Calculated properties

[HSE06 on r2SCAN geometries] amorphous InGaZnO4 quenched at 270 K/ps, Ga atom (bonded to 5 O; 2.58 Å from the defect) at interstitial H (charge -1; as a hydroxyl; nearest metals Ga at 2.2 Å, Ga at 2.3 Å, Ga at 2.6 Å, Zn at 2.7 Å and Ga at 2.8 Å) (remark: such values missed their lab check; a learned potential made the glass; metals trap two of the electrons, and in HSE06 such forms are almost never as stable as charge +1; includes a lasting rearrangement of the glass): quadrupole coupling C_Q of ⁷¹Ga = -22.4 MHz